Calculated properties

r2SCAN meta-GGA gives SrCa4Zn2 (P21/m) an average Bader volume per Sr atom of 27.7 Å^3, an average Bader volume per Ca atom of 23.1 Å^3 and an average Bader volume per Zn atom of 61.3 Å^3.

r2SCAN meta-GGA gives Rh2IrGa3 (No. 123) an average Bader volume per Rh atom of 16.2 Å^3, an average Bader volume per Ir atom of 18.1 Å^3 and an average Bader volume per Ga atom of 10.5 Å^3.

r2SCAN meta-GGA gives Co3Ni3Si2 (R3m) an average Bader volume per Co atom of 10.6 Å^3, an average Bader volume per Ni atom of 10.3 Å^3 and an average Bader volume per Si atom of 11.2 Å^3.

r2SCAN meta-GGA predicts that Gd2BiO2 (I4/mmm) has an average Bader volume per Gd atom of 16.7 Å^3, an average Bader volume per Bi atom of 44.7 Å^3 and an average Bader volume per O atom of 13.1 Å^3.

r2SCAN+U predicts that TiNbO4 (No. 109) has an average Bader volume per Ti atom of 8.2 Å^3, an average Bader volume per Nb atom of 8.9 Å^3 and an average Bader volume per O atom of 12.8 Å^3.

r2SCAN+rVV10 gives C14H10O4Sn (No. 2) an average Bader volume per Sn atom of 26.7 Å^3, an average Bader volume per H atom of 6.4 Å^3, an average Bader volume per C atom of 10.3 Å^3 and an average Bader volume per O atom of 15.6 Å^3.

r2SCAN meta-GGA gives SrRhPt2Ga4 (No. 166) an average Bader volume per Sr atom of 20.2 Å^3, an average Bader volume per Rh atom of 15.9 Å^3, an average Bader volume per Pt atom of 23.6 Å^3 and an average Bader volume per Ga atom of 15.8 Å^3.

r2SCAN meta-GGA predicts that Sc4TeSe2 (No. 63) has an average Bader volume per Sc atom of 14.2 Å^3, an average Bader volume per Te atom of 39.5 Å^3 and an average Bader volume per Se atom of 29.7 Å^3.

r2SCAN meta-GGA gives Zr6SnBi (No. 38) an average Bader volume per Zr atom of 19.9 Å^3, an average Bader volume per Sn atom of 30.5 Å^3 and an average Bader volume per Bi atom of 31.4 Å^3.

r2SCAN meta-GGA predicts that CaMgAgGe2 (I-4m2) has an average Bader volume per Ca atom of 14.9 Å^3, an average Bader volume per Mg atom of 6.5 Å^3, an average Bader volume per Ag atom of 24.6 Å^3 and an average Bader volume per Ge atom of 29.2 Å^3.

r2SCAN meta-GGA predicts that CaCu9Ag2 (R-3m) has an average Bader volume per Ca atom of 12.6 Å^3, an average Bader volume per Cu atom of 13.3 Å^3 and an average Bader volume per Ag atom of 17.8 Å^3.

r2SCAN meta-GGA gives SrRh2As2 (No. 139) an average Bader volume per Sr atom of 19.1 Å^3, an average Bader volume per Rh atom of 18.3 Å^3 and an average Bader volume per As atom of 21.9 Å^3.

r2SCAN meta-GGA predicts that CaAg6Ge2 (No. 123) has an average Bader volume per Ca atom of 14.6 Å^3, an average Bader volume per Ag atom of 18.8 Å^3 and an average Bader volume per Ge atom of 22.1 Å^3.

r2SCAN meta-GGA predicts that Sc2ZrAu3 (No. 10) has an average Bader volume per Sc atom of 11.1 Å^3, an average Bader volume per Zr atom of 15.1 Å^3 and an average Bader volume per Au atom of 26.6 Å^3.

r2SCAN+U gives Sr2CoWO6 (strontium cobalt tungstate) (No. 2) an average Bader volume per Sr atom of 15.8 Å^3, an average Bader volume per Co atom of 8.8 Å^3, an average Bader volume per W atom of 8.3 Å^3 and an average Bader volume per O atom of 12.7 Å^3.

r2SCAN meta-GGA predicts that BaPtZnGe2 (No. 119) has an average Bader volume per Ba atom of 25.1 Å^3, an average Bader volume per Pt atom of 24.6 Å^3, an average Bader volume per Zn atom of 15.3 Å^3 and an average Bader volume per Ge atom of 21.3 Å^3.

r2SCAN+rVV10 predicts that CsPO2S (No. 2) has an average Bader volume per Cs atom of 37.9 Å^3, an average Bader volume per P atom of 4.5 Å^3, an average Bader volume per O atom of 16.7 Å^3 and an average Bader volume per S atom of 36.7 Å^3.

r2SCAN meta-GGA gives SrSiP2 (No. 15) an average Bader volume per Sr atom of 19.6 Å^3, an average Bader volume per Si atom of 8.6 Å^3 and an average Bader volume per P atom of 32.0 Å^3.

r2SCAN+rVV10 predicts that LaHBr2 (P63/mmc) has an average Bader volume per La atom of 20.1 Å^3, an average Bader volume per H atom of 8.5 Å^3 and an average Bader volume per Br atom of 36.2 Å^3.

r2SCAN meta-GGA predicts that Ni3Co3Te8 (No. 166) has an average Bader volume per Ni atom of 14.9 Å^3, an average Bader volume per Co atom of 12.0 Å^3 and an average Bader volume per Te atom of 26.9 Å^3.

r2SCAN meta-GGA gives Sn3O4 (tritin tetroxide) (No. 55) an average Bader volume per Sn atom of 19.2 Å^3 and an average Bader volume per O atom of 14.6 Å^3.

r2SCAN+rVV10 predicts that Cu2MgSiTe4 (No. 121) has an average Bader volume per Cu atom of 16.9 Å^3, an average Bader volume per Mg atom of 7.8 Å^3, an average Bader volume per Si atom of 17.1 Å^3 and an average Bader volume per Te atom of 40.1 Å^3.

r2SCAN meta-GGA gives PuAl3 (No. 166) an average Bader volume per Pu atom of 22.7 Å^3 and an average Bader volume per Al atom of 18.1 Å^3.

r2SCAN meta-GGA predicts that Cu3Ag2Al8 (Cmmm) has an average Bader volume per Cu atom of 22.2 Å^3, an average Bader volume per Ag atom of 30.9 Å^3 and an average Bader volume per Al atom of 10.1 Å^3.

r2SCAN meta-GGA gives CoCrTe6 (No. 148) an average Bader volume per Co atom of 12.2 Å^3, an average Bader volume per Cr atom of 13.3 Å^3 and an average Bader volume per Te atom of 29.7 Å^3.

r2SCAN meta-GGA gives Zr5Pb3P (No. 193) an average Bader volume per Zr atom of 16.8 Å^3, an average Bader volume per Pb atom of 30.7 Å^3 and an average Bader volume per P atom of 21.1 Å^3.

r2SCAN meta-GGA gives Ag3GaAl2 (No. 11) an average Bader volume per Ag atom of 19.0 Å^3, an average Bader volume per Ga atom of 16.6 Å^3 and an average Bader volume per Al atom of 13.0 Å^3.

r2SCAN+rVV10 predicts that KHg2RuCl8 (No. 2) has an average Bader volume per K atom of 22.1 Å^3, an average Bader volume per Hg atom of 20.7 Å^3, an average Bader volume per Ru atom of 13.1 Å^3 and an average Bader volume per Cl atom of 30.0 Å^3.

r2SCAN meta-GGA predicts that Mo2AlC (No. 160) has an average Bader volume per Mo atom of 15.7 Å^3, an average Bader volume per Al atom of 12.7 Å^3 and an average Bader volume per C atom of 8.9 Å^3.

r2SCAN meta-GGA gives hollandite TiO2 (I4/m) an average Bader volume per Ti atom of 6.9 Å^3 and an average Bader volume per O atom of 14.0 Å^3.

r2SCAN meta-GGA gives SrRuO3 (Pnma) an average Bader volume per Sr atom of 15.2 Å^3, an average Bader volume per Ru atom of 10.4 Å^3 and an average Bader volume per O atom of 11.7 Å^3.

r2SCAN+rVV10 predicts that Ba2TiS4 (No. 139) has an average Bader volume per Ba atom of 26.3 Å^3, an average Bader volume per Ti atom of 8.7 Å^3 and an average Bader volume per S atom of 28.8 Å^3.